* CoSi (P2<sub>1</sub>3), one He atom captured by the Co monovacancy: DFT-r2SCAN (remark: not checked against measurements) log10 of the vacancies per host atom needed to trap half of the He (100 °C) -51.1, log10 of the vacancies per host atom needed to trap half of the He (400 °C) -28.1, log10 of the vacancies per host atom needed to trap half of the He (800 °C) -17.4
* W (Pm-3n), He–vacancy complex, most stable of the nonequivalent W vacancy sites: RPBE on rescaled r²SCAN geometries (remark: not checked against measurements) log10 of the vacancies per host atom needed to trap half of the He (100 °C) -52.3, log10 of the vacancies per host atom needed to trap half of the He (400 °C) -28.6, log10 of the vacancies per host atom needed to trap half of the He (800 °C) -17.5